Simulation summary

Be₃HgS₂Se₂ (Pmm2, No. 25) by DFT (PBEsol) => calculated band gap 1.44 eV
ClOTi (Pmmn, No. 59), ε_biax = +3% in the (001) plane, all other strains zero by r2SCAN+D3(BJ) => calculated band gap 0.00 eV; vs measured: unstrained ClOTi (Pmmn): band gap = 1.8 eV
SnGeSi4N8 (Pm), +2.4% biaxial strain in the (001) plane by HSE06@PBE => calculated band gap 3.77 eV
SSeTa, 2D sheet, lattice fixed to that of MoSSe by MS2 => calculated band gap 0.00 eV
BInN₂ (P3m1, No. 156) by HSE06@PBE => calculated band gap 1.28 eV
ScBi2TiO6 (R3), -4.5% biaxial strain in the (0001) plane by DFT (PBE) => calculated band gap 0.00 eV
FeHfLa₂S₆ (Fm3̄m, No. 225) by WC (remark: doubtful: the gap is so narrow that the bands may be crossed or inverted) => calculated band gap 0.09 eV
Na4HgP2 (R-3m) by PBE0 => calculated band gap 2.30 eV
AlO₄Sb (P3₁21, No. 152), lattice fixed to that of AlAsO₄ by HSE06@PBE => calculated band gap 4.36 eV
CGe₄Si₃Sn₂ (R3m, No. 160), under biaxial strain of -1.5% in the (0001) plane by DFT (PBEsol) => calculated band gap 0.00 eV
Pt4Ni2Ge3 (Amm2) by DFT (PBEsol) => calculated band gap 0.00 eV
BaO₃Ti (I4/m, No. 87), under biaxial strain of -1% in the (001) plane by AM05 => calculated band gap 2.70 eV; vs measured: BaO3Ti (P4mm): band gap = 3.3 eV (n-type)
wurtzite AlAs by DFT (PBE) => calculated band gap 1.75 eV; vs measured: AlAs (zincblende, F-43m): band gap = 2.15 eV (300 K, indirect)
ordered W₀.₂₅Mo₀.₇₅Se₂ (Pmm2, No. 25), ε_biax = +1.5% in the (010) plane, all other strains zero by GLLB-SC => calculated band gap 1.19 eV
Cd₂Mg₂S₃Te (Pmmm, No. 47), under 4 GPa pressure by AM05 => calculated band gap 0.00 eV
SZn (P6₃mc, No. 186), at 12 GPa, starting from the P63mc structure by DFT (PBE) => calculated band gap 2.98 eV; vs measured: SZn (4H, P63mc) at ambient pressure: band gap = 3.85 eV